crystal; symmetry; method; permittivity at 633 nm (ε1); permittivity at 633 nm (ε2)
hexagonal Ga1 Ni2 Ti1; P6₃/mmc, no. 194; DFT (r2SCAN); 3.9; 21
Sc6Cu5Al; Cmmm; DFT (r2SCAN); -1.1; 10
trigonal Hg1 Se1 Sn1; P3m1, no. 156; r²SCAN+rVV10; 19; 30
tetragonal Nb2 Ta1 V1; P4/mmm, no. 123; DFT (r2SCAN); -2.5; 23
orthorhombic Er1 Ga4 Ni1; Cmcm, no. 63; DFT (r2SCAN); -3.2; 28
tetragonal Ag1 Ga5 Y1; P4/mmm, no. 123; DFT (r2SCAN); -12; 29
LaMg2PtSi; I4mm; DFT (r2SCAN); -6.9; 24
hexagonal Cr1 Ni7; P6̄m2, no. 187; DFT (r2SCAN); -13; 22